## hexagonal Sr₃GaPO₇ [No. 186]
DFT (r2SCAN) results
electron effective mass: 0.49 m_0

## SrPbTi2O6 [I-42m], -0.5% biaxial strain in the (001) plane
DFT-PBEsol results
remark: doubtful: the result may have an error that comes from the set-up or the analysis
electron effective mass: 0.65 m_0